With r2SCAN meta-GGA, we obtain for the Sr–Zr complex (Sr_Hf–Zr_Hf) in ferroelectric orthorhombic HfO₂ a metastable (0/-) CTL above the VBM of 0.33 eV and a metastable (-/2-) CTL above the VBM of 0.41 eV.